First-principles data

* HfSSe (P3m1), -0.8% biaxial strain in the (0001) plane: PET-OMat-S+D3(BJ) (machine-learned potential) V/N 22.6 Å3/atom
* CdSe3Zn2 (Cmc2_1, No. 36): DFT-r2SCAN V/N 24.6 Å3/atom
* Li8Po3Te (Pm-3m, No. 221): DFT-PBEsol V/N 23.9 Å3/atom
* N5Nb3 (Cmcm, No. 63): PET-OMat-S (machine-learned potential) V/N 13.3 Å3/atom